DFT-r2SCAN run on CuSc2SbO6 in R3, 121Sb Mössbauer spectrum finished: Sb Mössbauer isomer shift with respect to InSb = 7.53 mm/s, antimony nuclear quadrupole coupling e²Qq = -1.09 mm/s, main component Vzz of the EFG tensor at Sb = 2.48 ×10²¹ V/m², asymmetry parameter of the electric field gradient at Sb = 0.00
DFT-r2SCAN run on PdSbAs2 in C2/m, 121Sb Mössbauer spectrum finished: Sb Mössbauer isomer shift with respect to InSb = -2.55 mm/s, antimony nuclear quadrupole coupling e²Qq = -8.59 mm/s, main component Vzz of the EFG tensor at Sb = 19.6 ×10²¹ V/m², asymmetry parameter of the electric field gradient at Sb = 0.89
r²SCAN+rVV10 run on orthorhombic Ca5Sb2As in Pnma, Mössbauer hyperfine parameters of 121Sb finished: Sb Mössbauer isomer shift with respect to InSb = 1.57 mm/s, antimony nuclear quadrupole coupling e²Qq = -1.52 mm/s, main component Vzz of the EFG tensor at Sb = 3.47 ×10²¹ V/m², asymmetry parameter of the electric field gradient at Sb = 0.67
DFT-r2SCAN run on Ag4SbS5 in I4/m, 121Sb Mössbauer spectrum finished: Sb Mössbauer isomer shift with respect to InSb = -2.82 mm/s, antimony nuclear quadrupole coupling e²Qq = -5.51 mm/s, main component Vzz of the EFG tensor at Sb = 12.6 ×10²¹ V/m², asymmetry parameter of the electric field gradient at Sb = 0.00
DFT-r2SCAN run on CsNpSbO6 in Imma, 121Sb Mössbauer spectrum finished: Sb Mössbauer isomer shift with respect to InSb = 8.33 mm/s, antimony nuclear quadrupole coupling e²Qq = 2.51 mm/s, main component Vzz of the EFG tensor at Sb = -5.72 ×10²¹ V/m², asymmetry parameter of the electric field gradient at Sb = 0.07
DFT-r2SCAN run on cubic Tm3Au3Sb4 in I-43d, Mössbauer hyperfine parameters of 121Sb finished: Sb Mössbauer isomer shift with respect to InSb = 0.47 mm/s, antimony nuclear quadrupole coupling e²Qq = 9.58 mm/s, main component Vzz of the EFG tensor at Sb = -21.8 ×10²¹ V/m², asymmetry parameter of the electric field gradient at Sb = 0.00
DFT-r2SCAN run on trigonal SbB2O4F in P3_2, Mössbauer hyperfine parameters of 121Sb finished: Sb Mössbauer isomer shift with respect to InSb = -8.13 mm/s, antimony nuclear quadrupole coupling e²Qq = 10.79 mm/s, main component Vzz of the EFG tensor at Sb = -24.6 ×10²¹ V/m², asymmetry parameter of the electric field gradient at Sb = 0.15
r²SCAN+rVV10 run on rhombohedral Ca3Sb2Te2S4 in R-3m, Mössbauer hyperfine parameters of 121Sb finished: Sb Mössbauer isomer shift with respect to InSb = -7.35 mm/s, antimony nuclear quadrupole coupling e²Qq = -0.24 mm/s, main component Vzz of the EFG tensor at Sb = 0.54 ×10²¹ V/m², asymmetry parameter of the electric field gradient at Sb = 0.00
DFT-r2SCAN run on tetragonal Ag2Au4Sb in I4/mmm, Mössbauer hyperfine parameters of 121Sb finished: Sb Mössbauer isomer shift with respect to InSb = -5.19 mm/s, antimony nuclear quadrupole coupling e²Qq = -5.11 mm/s, main component Vzz of the EFG tensor at Sb = 11.7 ×10²¹ V/m², asymmetry parameter of the electric field gradient at Sb = 0.00
r²SCAN+rVV10 run on La3SbP in Pnma, 121Sb Mössbauer spectrum finished: Sb Mössbauer isomer shift with respect to InSb = 1.38 mm/s, antimony nuclear quadrupole coupling e²Qq = 2.54 mm/s, main component Vzz of the EFG tensor at Sb = -5.80 ×10²¹ V/m², asymmetry parameter of the electric field gradient at Sb = 0.39
DFT-r2SCAN run on monoclinic Li2MnSbSe4 in P2/m, Mössbauer hyperfine parameters of 121Sb finished: Sb Mössbauer isomer shift with respect to InSb = -6.25 mm/s, antimony nuclear quadrupole coupling e²Qq = -0.97 mm/s, main component Vzz of the EFG tensor at Sb = 2.21 ×10²¹ V/m², asymmetry parameter of the electric field gradient at Sb = 0.27
DFT-r2SCAN run on MgPd6Sb in P4/mmm, 121Sb Mössbauer spectrum finished: Sb Mössbauer isomer shift with respect to InSb = 0.44 mm/s, antimony nuclear quadrupole coupling e²Qq = -0.31 mm/s, main component Vzz of the EFG tensor at Sb = 0.70 ×10²¹ V/m², asymmetry parameter of the electric field gradient at Sb = 0.00
r²SCAN+rVV10 run on monoclinic Ca3SbP in P2_1/c, Mössbauer hyperfine parameters of 121Sb finished: Sb Mössbauer isomer shift with respect to InSb = 1.48 mm/s, antimony nuclear quadrupole coupling e²Qq = 1.53 mm/s, main component Vzz of the EFG tensor at Sb = -3.50 ×10²¹ V/m², asymmetry parameter of the electric field gradient at Sb = 0.56
DFT-r2SCAN run on monoclinic Ti4InSb in C2/m, Mössbauer hyperfine parameters of 121Sb finished: Sb Mössbauer isomer shift with respect to InSb = 1.98 mm/s, antimony nuclear quadrupole coupling e²Qq = 3.15 mm/s, main component Vzz of the EFG tensor at Sb = 7.18 ×10²¹ V/m², asymmetry parameter of the electric field gradient at Sb = 0.98
DFT-r2SCAN run on PdSbO4 in P2/c, 121Sb Mössbauer spectrum finished: Sb Mössbauer isomer shift with respect to InSb = 7.09 mm/s, antimony nuclear quadrupole coupling e²Qq = 1.27 mm/s, main component Vzz of the EFG tensor at Sb = -2.90 ×10²¹ V/m², asymmetry parameter of the electric field gradient at Sb = 0.63
r²SCAN+rVV10 run on orthorhombic Rb3ScSb2 in Ibam, Mössbauer hyperfine parameters of 121Sb finished: Sb Mössbauer isomer shift with respect to InSb = 1.15 mm/s, antimony nuclear quadrupole coupling e²Qq = -2.56 mm/s, main component Vzz of the EFG tensor at Sb = 5.85 ×10²¹ V/m², asymmetry parameter of the electric field gradient at Sb = 0.30